Simulation summary

harmonic transition-state theory on optB88-vdW//rev-vdW-DF2 predicts that the reaction HI* → H* + I* on Ru(0001) precovered with 1.9 (Cp) per nm² (1.59 nm² cell) (remark: the same calculation in rev-vdW-DF2 missed its lab check on clean surfaces' barriers; any barrier to entering the layer is left out) has a log10 of the reactive sticking coefficient at 300 °C, neglecting site blocking by the layer of 0.0.
harmonic transition-state theory on optB88-vdW//rev-vdW-DF2 predicts that Mo(C6H6)2* → Mo(cyclo[CCHCHCHCHCH])(C6H6)* + H* on Mo(321) with 10.8 NH per nm² already adsorbed (1.67 nm² of surface per periodic cell) (remark: the same calculation in rev-vdW-DF2 missed its lab check on clean surfaces' barriers; may be too fast, as any rise to the separated fragments isn't counted) has a log10 of the reactive sticking coefficient at 300 °C, neglecting site blocking by the layer of -2.8.